Compound & Space group & System & Functional & Average DOS within approximately ±0.4 eV of the Fermi level [states/eV per atom] & Spin polarization near the Fermi level [%] & net spin magnetisation per cell [μ_B] & Largest atomic spin magnetic moment [μ_B] \\
\hline
Fe3Al & Fm-3m & Li substituting for Al, 1 in 8 & DFT-PBEsol & 1.064 & -18.12 & 47.08 & 2.336 \\
Fe$_2$Gd & Fd$\bar{3}$m & C$_{\mathrm{i}}^{0}$, periodic cell with 24 atoms & DFT-r2SCAN & 0.755 & -46.79 & 85.04 & 6.556 \\